surface reaction Mo((CH3)3CN)(NH2)(ads) → Mo(NH2)(ads) + (CH3)3CN(ads) on Mo/N-terminated β-Mo2N(001) / rev-vdW-DF2 / Mo–N distance in the transition state, breaking bond: 2.84 Å / ν_imag of the transition state (magnitude, slab frozen): 76 cm-1 / q_ads(TS), net Bader charge: -0.90 e / zero-point energy contribution to the forward activation barrier: -0.03 eV
O-deficient site (V_O) with added S close to the a-HfO2/a-In2O3 interface, 0.6 Å into the a-In2O3 from interface 1 / HSE06 (remark: one site in one model; one charge is only metastable; the glass itself may hold the carrier; includes a wider rearrangement of the stack; this method missed its lab check) / Fermi level above the amorphous In2O3 VBM at which charge states +2 and +1 have equal formation energy: 2.69 eV
the reaction C2H5* + O* → C2H4* + OH* on Co(0001) / harmonic transition-state theory on RPBE//rev-vdW-DF2 / lg(k_f/s⁻¹) at 200 °C, site-normalised, unit coverages: 3.3 / lg(k_f/s⁻¹) at 300 °C, site-normalised, unit coverages: 5.0 / lg(k_f/s⁻¹) at 400 °C, site-normalised, unit coverages: 6.2 / log₁₀(k_−1/s⁻¹), reverse step, per site with θ = 1 for each reacting adsorbate, T = 300 °C: 5.0
bare TiN(100) slab, inhibitor layer of (dimethylamino)trimethylsilane (bound by SiMe3(NMe2) → SiC5H14N* + ½ H2), surface cell area 1.78 nm², 0.6 molecules nm⁻² / r2SCAN+rVV10 (remark: its electronic state is in doubt; this layer may not form) / surface coverage θ from the molecules' van der Waals radii: 0.24 / maximum pinhole diameter: 10.7 Å / ⟨z_top⟩ of the adsorbed molecules relative to the surface: 5.4 Å
bixbyite In2O3 (Ia-3), interstitial O, charge 0, atom: O with 1 O at 1.50 Å and 3 In at 2.13 to 2.23 Å, bonded to the defect's own O / HSE06 ΔSCF on r2SCAN geometries (remark: such values missed their lab check) / change in oxygen 1s binding energy from its perfect-crystal value: 2.19 eV
tetragonal Y2MgCu2 (P4/mbm), r2SCAN-relaxed structure / HSE06 + Boltzmann transport with a constant mean free path (remark: the same calculation in r2SCAN missed its lab check; the mean Hall coefficient's sign depends on the scattering that is assumed) / ordinary Hall effect (OHE) coefficient in a weak a-axis magnetic field at 295 K (negative for electrons): -0.757 ×10⁻¹⁰ m³/C / low-field ordinary R_H (295 K, H ∥ c): 0.681 ×10⁻¹⁰ m³/C / directionally averaged low-field Hall coefficient R_0 at T = 295 K: -0.278 ×10⁻¹⁰ m³/C
a-Ta2O5 slab with 4.7 surface OH per nm², reaction O-H* + MoO2Cl2 → O-MoO2Cl* + HCl at a full inhibitor layer of butylphosphonic acid (bound by BuPO3H2 + OH* → PC4H10O3* + H2O; 4.7 per nm²), less one molecule per cell,, 1.27 nm² periodic slab, gas held at 10 Pa / transition-state theory on optB88-vdW//r2SCAN+rVV10 (remark: not checked against measurements; one patch of a glass that a learned potential made; the reference layer relaxed to a lower form; the slab has a lower form; with estimated vibrations) / Arrhenius activation energy at 400 °C, relative to the adsorbed state: 1.98 eV / log10 of the forward rate constant from the adsorbed state (s⁻¹) at 400 °C: -1.6 / log10(k_rev/s⁻¹) at 400 °C: 7.3 / log10 of the reaction probability per surface collision at 400 °C: -10.2
polar orthorhombic (Pca21) ZrO2 with Ge on 6.25% of the cation sites, zero external stress, one special quasi-random Zr30Ge2O64 cell, domain-wall-free switching with interchange of the spacer and polar layers / LDA (remark: not checked against measurements) / polarisation switching barrier: 14.6 meV per formula unit / energy offset of the reversed-polarization state from the starting state, without dopant migration: 0.0 meV per formula unit / half the switched polarization along c: 47.5 μC/cm2
one Rh atom on a free-standing 1H-WS2 sheet with an O impurity on one S site of the upper surface / RPBE on r2SCAN+rVV10 geometries (remark: not checked against measurements) / crossing barrier from the upper face to the lower face, with the landed adatom as initial state: 4.87 eV / E_b(bottom→top) through the sheet, referenced to the landing site: 5.30 eV
wurtzite ZnO with Sr on 8.33% of the cation sites, stress-free, one quasi-random Zn44Sr4O48 cell / LDA (remark: not checked against measurements) / piezoelectrically stiffened longitudinal sound velocity along the c axis: 6.21 km s⁻¹
the gas-phase dissociative ionization e⁻ + Ru(O)H2 → Ru(O)H⁺ + H + 2 e⁻ / B2GP-PLYP-D3(BJ)//ωB97X-D3(BJ) (remark: not checked against measurements; a ground state's spin is unsure) / thermodynamic threshold (T = 0 K): 11.73 eV
the gas-phase reaction Hf(CH3O)3Cp + B(OH)(OSiH3)2 → Hf(OB(OSiH3)2)(CH3O)2Cp + CH3OH, second reactant: a molecular model of boron's hydroxyl; surface modeled: silica / PW6B95-D3(BJ)//ωB97X-D3(BJ) (remark: not checked against measurements; the saddle lies below the separated products) / enthalpy barrier at 298 K with respect to the free reactants on the singlet potential energy surface: -17.3 kJ/mol